## tetragonal VPd3 (I4/mmm, no. 139)
r2SCAN results
average Bader volume of V: 10.2 Å^3
average Bader volume of Pd: 16.0 Å^3

## orthorhombic LaPd10Cu2 (Fmmm, no. 69)
r2SCAN results
interband ε_2 at 3 eV: 15
interband ε_2 at 5 eV: 5.7